First-principles data

Crystal; System; Method; Mean Bader net atomic charge on magnesium [e]; Mean Bader net atomic charge on zirconium [e]; Mean Bader net atomic charge on oxygen [e]
ZrO₂:Mg (Pca2₁, 3.12% cation-site substitution, 1.56% of O sites vacant for charge balance); lattice-matched to the polar phase's (111) plane under 0% biaxial strain, own minimum-energy orientation, cation disorder from a single Zr₃₁MgO₆₃ SQS; r2SCAN+rVV10; 1.77; 2.69; -1.35